Simulation summary

Compound; Space group; Case; Method; Remark; Result
BiSbTe3; R3m, #160; 2D sheet, 1L; r²SCAN+rVV10; -; computed band gap 1.06 eV
CdCl2; R-3m, #166; 2D sheet, 2 ML; LDA; -; ionisation energy 8.29 eV
Sn4Ge4Te9S3; P1, #1; -; GLLB-SC; -; harmonic average of the effective mass of holes over crystal directions 0.735 m0
HfTi2C3; P-3m1, #164; tungsten substitutional on titanium (WTi), 25% W-doped; r2SCAN; -; near-Fermi-level density of states (DOS, window half-width ≈ 0.4 eV) 0.193 states/eV per atom
SbVS4; P2/m, #10; 2D sheet, 1L; PBE+D3(BJ); doubtful; work function Φ 5.61 eV
ZnSnO3; C2/m, #12; -; PBE; -; E_f -1.52 eV/atom
zinc-blende InBi; -; (110) face, film thickness 11.9 Å; PBEsol; -; ionisation energy 4.14 eV
BaPbTi2O6; Pmm2; -; PBEsol; doubtful: it relaxed to a cell whose proportions differ from the given one's by over 8%; mean atomic volume 12.7 Å3/atom